Calculated properties

| Crystal | Symmetry | Functional | Remark | Formation enthalpy [eV/atom] |
|---|---|---|---|---|
| Mn₆ZnGe | P4/mmm | PBE | not the ground state | 0.08 |